crystal & symmetry & case & functional & remark & result \\
\hline
GePb$_{2}$O$_{6}$ & C222 & - & r²SCAN & doubtful & orientationally averaged effective hole mass (harmonic average) 4.895 m0 \\
fluorite HfO$_{2}$ & - & - & PBE & - & orientationally averaged effective hole mass (harmonic average) 0.725 m0 \\
AlPd$_{2}$Ti$_{2}$P & R3m & - & LDA & - & orientationally averaged effective hole mass (harmonic average) 0.707 m0 \\
Sn$_{3}$Pb$_{4}$Te$_{7}$ & C2/m & +3% [100] uniaxial strain & PBE & doubtful: the gap is so narrow that the bands may be inverted & orientationally averaged effective hole mass (harmonic average) 0.093 m0 \\
AuBr & P42/ncm & +2.4% biaxial strain in the (001) plane, other dimensions held & LDA & - & orientationally averaged effective hole mass (harmonic average) 0.658 m0 \\
InSc$_{2}$N$_{3}$ & Immm & -3% [010] uniaxial strain & PBE & - & orientationally averaged effective hole mass (harmonic average) 0.497 m0; ΔE vs. the undeformed cell 9.311 meV per atom; axial stress under uniaxial loading (tensile positive) -8.517 GPa \\
Zr$_{3}$HfO$_{8}$ & C2/c & - & PBE & doubtful & orientationally averaged effective hole mass (harmonic average) 1.298 m0 \\
cubic SnCsCl$_{3}$ & Pm$\bar{3}$m & - & PBE & - & orientationally averaged effective hole mass (harmonic average) 0.066 m0 \\
BaSnP2O8 & C2/m & +1.6% uniaxial strain along [001] & PBE & doubtful & orientationally averaged effective hole mass (harmonic average) 2.513 m0 \\
Cd$_{6}$S$_{5}$Se & P3m1 & - & TASK & - & orientationally averaged effective hole mass (harmonic average) 0.517 m0 \\
AlGaN$_{2}$ & Pmn2$_{1}$ & - & PBE & doubtful & orientationally averaged effective hole mass (harmonic average) 0.881 m0 \\
Sn$_{3}$Ge$_{2}$SiN$_{8}$ & C2/m & +2% [001] uniaxial strain & PBEsol & doubtful & orientationally averaged effective hole mass (harmonic average) 0.933 m0 \\